DFT results

According to r2SCAN, Al$_{2}$CoGa$_{2}$ in #12 has a mean first-shell distance at the Ga site of 2.708 Å.